Calculated properties

[ωB97M-V//ωB97X-D3(BJ)] the gas-phase dissociation SeCl(SH)⁺ → SeCl + SH⁺ (remark: not checked against measurements): dissociation energy at 0 K = 3.80 eV
[ωB97M-V//ωB97X-D3(BJ)] gas-phase dissociation HfCl4(NMe3)⁺ (in loosely held pieces) → HfCl3(NMe3)⁺ + Cl (remark: not checked against measurements): dissociation energy at 0 K = 1.96 eV
[ωB97M-V//ωB97X-D3(BJ)] the gas-phase dissociation WOCl4(OH2)⁺ → WOCl4⁺ + H2O (remark: not checked against measurements): dissociation energy at 0 K = 1.07 eV
[ωB97M-V//ωB97X-D3(BJ)] the gas-phase dissociation MnI⁺ → Mn⁺ + I (remark: not checked against measurements; includes a large, rough spin-orbit shift): dissociation energy at 0 K = 2.03 eV
[ωB97M-V//ωB97X-D3(BJ)] unimolecular decomposition of BaH⁻ to Ba and H⁻ in vacuum (remark: not checked against measurements): dissociation energy at 0 K = 2.00 eV
[ωB97M-V//ωB97X-D3(BJ)] the gas-phase dissociation NbEtF4⁻ → NbF4⁻ + C2H5 (remark: not checked against measurements): dissociation energy at 0 K = 2.22 eV
[ωB97M-V//ωB97X-D3(BJ)] formation of the Cl⁺ fragment ion from gaseous WH2Cl2⁺ by neutral loss of WH2Cl (remark: not checked against measurements): dissociation energy at 0 K = 9.21 eV
[ωB97M-V//ωB97X-D3(BJ)] W(CF3)Cl5⁻(g) → W(CF3)Cl4⁻(g) + Cl(g) (remark: not checked against measurements; far from the other functionals): dissociation energy at 0 K = 2.60 eV
[ωB97M-V//ωB97X-D3(BJ)] formation of the H⁺ fragment ion from gaseous S(O)H2⁺ by neutral loss of S(O)H (remark: not checked against measurements): dissociation energy at 0 K = 5.84 eV
[ωB97M-V//ωB97X-D3(BJ)] gas-phase dissociation Ta(NtBu)Cl3⁻ → TaCl3⁻ + NtBu (remark: not checked against measurements; a ground state's spin is unsure): dissociation energy at 0 K = 6.04 eV
[ωB97M-V//ωB97X-D3(BJ)] gas-phase dissociation AlH(OiPr)⁻ → Al(OiPr) + H⁻ (remark: not checked against measurements): dissociation energy at 0 K = 1.77 eV
[ωB97M-V//ωB97X-D3(BJ)] formation of the Cl⁺ fragment ion from gaseous ZrCl(OH)3⁺ by neutral loss of Zr(OH)3 (remark: not checked against measurements; a structure keeps a stray imaginary mode): dissociation energy at 0 K = 7.69 eV
[ωB97M-V//ωB97X-D3(BJ)] gas-phase dissociation ZnH(NEtMe)⁻ → Zn(NEtMe) + H⁻ (remark: not checked against measurements; the ion is at best metastable): dissociation energy at 0 K = 2.46 eV
[ωB97M-V//ωB97X-D3(BJ)] the gas-phase dissociation CClBrI2⁺ (rearranged) → CBrI2⁺ + Cl (remark: not checked against measurements): dissociation energy at 0 K = 1.29 eV
[ωB97M-V//ωB97X-D3(BJ)] the gas-phase dissociation PbOCl2⁺ → PbCl2 + O⁺ (remark: not checked against measurements): dissociation energy at 0 K = 4.78 eV
[ωB97M-V//ωB97X-D3(BJ)] dissociation of MoO2(NH2)⁺ into MoO2⁺ and NH2 in the gas phase (remark: not checked against measurements): dissociation energy at 0 K = 4.21 eV